Calculated properties

cubic sodium tantalate was studied in DFT-LDA (remark: doubtful), where its effective mass of electrons equals 0.40 mₑ.
NiAs-type MoN [P63/mmc] (-4.5% uniaxial strain along [1-100]) was studied in GGA-PBE (remark: without LO-TO splitting), where its highest optical phonon frequency at Γ equals 624 cm^-1.
In<sub>2</sub>Sc<sub>2</sub>YN<sub>5</sub> [R-3m] was studied in PET-OMat-S (machine-learned potential), where its formation energy equals -1.01 eV/atom.
Ni<sub>2</sub>CoPtSi<sub>4</sub> [Pm] was studied in GGA-PBEsol, where its lattice parameter a equals 5.199 Å, its lattice constant b equals 3.358 Å, its length of lattice vector c equals 5.721 Å, its ρ equals 8.041 g/cm3, its mean nearest-neighbour (NN) spacing equals 2.288 Å and its interaxial angle β in the conventional cell equals 90.36 degrees.
Within r²SCAN, CaLaAuSi3 [Amm2] (-2.25% biaxial strain parallel to (001), zero out-of-plane strain) is found to have a mean nearest-neighbour (NN) spacing of 2.615 Å, a smallest first-neighbour distance of lanthanum of 3.116 Å and a longest La–X distance (X = first-shell neighbor) of 3.286 Å.
MoW<sub>2</sub>N<sub>3</sub> [P-6m2] was studied in PET-MAD-S 1.6 (machine-learned potential), where its elastic constant C<sub>44</sub> equals 80.48 GPa.
Within r²SCAN, Ge3Si [P-4m2] is found to have a formation energy of 0.01 eV/atom.
Within GGA-PBEsol, MoWSi<sub>4</sub> [P2] (-1.6% isotropic strain within the (001) plane) is found to have an average volume per atom of 13.0 A^3/atom.